We ran DFT (PBEsol) on Hf on the Y site in Y<sub>2</sub>Pt<sub>2</sub>Bi (space group No. 127) (1 in 12) (remark: doubtful) and found that its DOS within ~0.4 eV of E<sub>F</sub> is 0.421 states/eV per atom.

We ran HSE06 hybrid DFT on a neutral Hf monovacancy (12-fold site) in Hf<sub>6</sub>PtAl<sub>2</sub> (space group No. 189) (27-atom cell) and found that its DOS within ~0.4 eV of E<sub>F</sub> is 0.615 states/eV per atom.

When YPdAl (space group No. 62) is calculated with DFT (PBEsol), the DOS within ~0.4 eV of E<sub>F</sub> is 0.529 states/eV per atom.

We ran optB88-vdW on Ba2Zn3In4Sn (space group P-4m2) and found that its DOS within ~0.4 eV of E<sub>F</sub> is 0.395 states/eV per atom.